Computed values

[rev-vdW-DF2] Si(001)-2×1 with adsorbed H on all spectator sites, band of the bend of SiH bonded to two Si (mixed with the bend of H bonded to two Si; the lower in wavenumber of 2 such; one mode per cell) at the reacting site after the step Cl* + H* → HCl(g) (with both atoms from the first of two neighbouring top atoms that aren't dimerised (SiH-Cl and SiH-H); each site atom also has an outer H), cell area 2.4 nm² (remark: not checked against measurements; the product may have lower forms): infrared intensity (per cell, field normal to the surface) = 0.0 km/mol
[rev-vdW-DF2] α-cristobalite SiO2(101) with 4.9 single silanols per nm², band of the rock of CH3 bonded to N (mixed with the antisymmetric N-C stretch of CH3 bonded to N; the 4th highest in wavenumber of 4 such; one mode per cell) at the reacting site after the step O-H* + SiMe2(NMe2)2 → O-SiMe2(NMe2)* + HNMe2, 1.6 nm² cell (remark: not checked against measurements; the product may have lower forms): infrared intensity (per cell, field normal to the surface) = 1.5 km/mol